Calculated properties

| compound | space group | case | theory | remark | result |
|---|---|---|---|---|---|
| MnNi3Ga2 | P-3m1 | (10-10) surface, 7.0 Å film | GGA-PBEsol | - | calculated VBM–CBM gap 0.00 eV |
| Sr2IrNiO6 | I4/m | (100) surface, slab thickness = 10.9 Å | GGA-PBEsol | - | DOS near EF (about ±0.2 eV) 0.463 states/eV per atom; spin polarization near EF -9.79 %; maximum spin magnetic moment on a single atom 1.287 Bohr magnetons |
| Ca3YAu4 | Im-3m | Mg substituting for Ca, 1 in 12 | r2SCAN+SOC | - | substitutional energy 0.64 eV |
| PdSnSe4 | C2/m | N_{Se} defect (next to 2 Pd and 1 Sn), 1 in every 24 substituted | rVV10 | - | net spin magnetic moment per cell 0.926 Bohr magnetons; maximum spin magnetic moment on a single atom 0.565 Bohr magnetons |
| ScCoCuIn | F-43m | neutral Cu-on-Sc antisite, 32-atom cell | GGA-PBEsol | doubtful | mean radial shift ⟨Δr⟩ of the defect's first neighbours (negative if inward) -0.159 Å; maximum displacement of a host atom from its unrelaxed position 0.177 Å |
| CuI3 | P-1 | neutral I vacancy (site 3 of 3), 32-atom cell, Cu-rich | GGA-PBEsol | - | formation energy 0.44 eV |
| PdNi4 | I4/m | (110) surface, slab thickness = 8.0 Å | HSE | doubtful: it includes the strain energy of another functional's geometry | surface energy per unit area 1.57 J/m^2 |
| Zn2Mo3O8 | P6_3mc | - | PBEsol+DMFT | doubtful: this method may have relaxed the cell to another structure than the given one | maximum PM-phase persistent d-shell moment 0.028 Bohr magnetons; highest instantaneous on-site magnetic moment of the d electrons 1.582 Bohr magnetons |
| Sc2GeO5 | I4_1/amd | - | mBJ | - | electron effective mass m* 0.78 m_0 |
| alpha-NbO2 | - | neutral V_{O} defect (site 4 of 4), 48-atom supercell, Nb-rich conditions | vdW-DF-cx | doubtful: it includes the strain energy of another functional's geometry | formation energy 2.06 eV |
| Al2WO6 | P-31m | - | HSE | - | heat of formation -2.66 eV per atom |
| Ta3W5 | Im-3m | Nb_{Ta} defect, 1 in every 12 substituted | HSE | - | DOS near EF (about ±0.4 eV) 0.469 states/eV per atom |